Calculations on Si7C8P [F-43m] with r²SCAN yield a mass per unit volume of 3.30 g/cm3, an E$_{hull}$ (compound itself excluded from the hull) of 86 meV per atom, a cohesive energy (E$_{coh}$) of 6.24 eV/atom and a N(E$_{F}$) of 0.09 per eV per atom. Calculations on Pt$_{3}$MgO$_{6}$ [Cmmm] with r²SCAN yield a mass per unit volume of 10.46 g/cm3, an E$_{hull}$ (compound itself excluded from the hull) of -42 meV per atom and a cohesive energy (E$_{coh}$) of 4.71 eV/atom. Calculations on Al$_{3}$FeN$_{4}$ [P$\bar{4}$3m] with r²SCAN yield a mass per unit volume of 3.73 g/cm3, an E$_{hull}$ (compound itself excluded from the hull) of 90 meV per atom and a cohesive energy (E$_{coh}$) of 5.49 eV/atom. With r2SCAN+rVV10, we obtain for InTe2 [P-3m1] a mass per unit volume of 6.79 g/cm3, an E$_{hull}$ (compound itself excluded from the hull) of 119 meV per atom, a cohesive energy (E$_{coh}$) of 2.77 eV/atom and a N(E$_{F}$) of 0.54 per eV per atom. Calculations on Na5Ge3 [P63/mcm] with r²SCAN yield a mass per unit volume of 2.81 g/cm3, an E$_{hull}$ (compound itself excluded from the hull) of 190 meV per atom, a cohesive energy (E$_{coh}$) of 2.10 eV/atom and a N(E$_{F}$) of 0.64 per eV per atom. With r2SCAN+rVV10, we obtain for Au$_{2}$Pd$_{7}$Sc$_{3}$ [P4/mmm] a mass per unit volume of 11.14 g/cm3, an E$_{hull}$ (compound itself excluded from the hull) of -4 meV per atom, a cohesive energy (E$_{coh}$) of 5.18 eV/atom and a N(E$_{F}$) of 0.16 per eV per atom. With r²SCAN, we obtain for TiAcO$_{3}$ [Pm$\bar{3}$m] a mass per unit volume of 8.40 g/cm3, an E$_{hull}$ (compound itself excluded from the hull) of 5 meV per atom, a cohesive energy (E$_{coh}$) of 6.85 eV/atom and a N(E$_{F}$) of 0.35 per eV per atom. Calculations on AgTl$_{2}$BrCl$_{2}$ [Cmmm] with r²SCAN yield a mass per unit volume of 6.36 g/cm3 and an E$_{hull}$ (compound itself excluded from the hull) of 27 meV per atom. Calculations on Zn$_{4}$PtNi$_{3}$ [P4/mmm] with r²SCAN yield a mass per unit volume of 10.71 g/cm3, an E$_{hull}$ (compound itself excluded from the hull) of 7 meV per atom, a cohesive energy (E$_{coh}$) of 3.54 eV/atom and a N(E$_{F}$) of 0.27 per eV per atom. Calculations on Al$_{2}$Fe$_{7}$Ti$_{2}$Si [Immm] with r²SCAN yield a mass per unit volume of 6.77 g/cm3, an E$_{hull}$ (compound itself excluded from the hull) of 110 meV per atom, a cohesive energy (E$_{coh}$) of 4.74 eV/atom and a N(E$_{F}$) of 0.18 per eV per atom. Calculations on HfPr$_{3}$As$_{2}$F$_{7}$ [P6$_{3}$/mmc] with r²SCAN yield a mass per unit volume of 7.05 g/cm3 and an E$_{hull}$ (compound itself excluded from the hull) of 28 meV per atom. Calculations on Bi$_{2}$IrHf$_{5}$ [I4/mcm] with r2SCAN+rVV10 yield a mass per unit volume of 14.53 g/cm3, an E$_{hull}$ (compound itself excluded from the hull) of 41 meV per atom, a cohesive energy (E$_{coh}$) of 6.22 eV/atom and a N(E$_{F}$) of 0.92 per eV per atom. Calculations on AlBe$_{2}$CuTe$_{4}$ [I$\bar{4}$] with r²SCAN yield a mass per unit volume of 5.16 g/cm3, an E$_{hull}$ (compound itself excluded from the hull) of 12 meV per atom and a cohesive energy (E$_{coh}$) of 3.45 eV/atom. Calculations on SnMgLi$_{2}$Te$_{4}$ [I$\bar{4}$] with r2SCAN+rVV10 yield a mass per unit volume of 4.27 g/cm3, an E$_{hull}$ (compound itself excluded from the hull) of 14 meV per atom and a cohesive energy (E$_{coh}$) of 3.08 eV/atom. Calculations on TiSeS [F$\bar{4}$3m] with r2SCAN+rVV10 yield a mass per unit volume of 4.24 g/cm3, an E$_{hull}$ (compound itself excluded from the hull) of 25 meV per atom, a cohesive energy (E$_{coh}$) of 4.95 eV/atom and a N(E$_{F}$) of 0.04 per eV per atom. With r²SCAN, we obtain for ordered Cd$_{0.25}$Zn$_{0.75}$Te [P$\bar{4}$3m] a mass per unit volume of 5.64 g/cm3, an E$_{hull}$ (compound itself excluded from the hull) of 11 meV per atom and a cohesive energy (E$_{coh}$) of 2.37 eV/atom. Calculations on Ga$_{6}$MgY [P4/mmm] with r²SCAN yield a mass per unit volume of 5.55 g/cm3, a cohesive energy (E$_{coh}$) of 3.07 eV/atom and a N(E$_{F}$) of 0.352 per eV per atom. With r2SCAN+rVV10, we obtain for potassium pentavanadate [P$\bar{1}$] a mass per unit volume of 3.06 g/cm3, an E$_{hull}$ (compound itself excluded from the hull) of 22 meV per atom and a cohesive energy (E$_{coh}$) of 5.61 eV/atom. Calculations on RhCo$_{3}$Si$_{8}$ [Pm$\bar{3}$m] with r²SCAN yield a mass per unit volume of 5.33 g/cm3, an E$_{hull}$ (compound itself excluded from the hull) of 24 meV per atom, a cohesive energy (E$_{coh}$) of 5.17 eV/atom and a N(E$_{F}$) of 0.32 per eV per atom. With r²SCAN, we obtain for YGe5 [Cmmm] a mass per unit volume of 6.14 g/cm3, a cohesive energy (E$_{coh}$) of 4.07 eV/atom and a N(E$_{F}$) of 0.412 per eV per atom. With r2SCAN+U, we obtain for CuTlO [P2$_{1}$/m] a mass per unit volume of 8.07 g/cm3. With r2SCAN+rVV10, we obtain for NbTi$_{2}$Te$_{6}$ [P$\bar{3}$1m] a mass per unit volume of 6.43 g/cm3, an E$_{hull}$ (compound itself excluded from the hull) of 24 meV per atom, a cohesive energy (E$_{coh}$) of 4.20 eV/atom and a N(E$_{F}$) of 0.59 per eV per atom. Calculations on Nb$_{2}$Ti [Fmmm] with r2SCAN+rVV10 yield a mass per unit volume of 7.36 g/cm3, an E$_{hull}$ (compound itself excluded from the hull) of 27 meV per atom, a cohesive energy (E$_{coh}$) of 6.13 eV/atom and a N(E$_{F}$) of 1.26 per eV per atom. Calculations on BiPtK [P2$_{1}$/m] with r²SCAN yield a mass per unit volume of 8.16 g/cm3, an E$_{hull}$ (compound itself excluded from the hull) of -18 meV per atom, a cohesive energy (E$_{coh}$) of 3.36 eV/atom and a N(E$_{F}$) of 0.336 per eV per atom.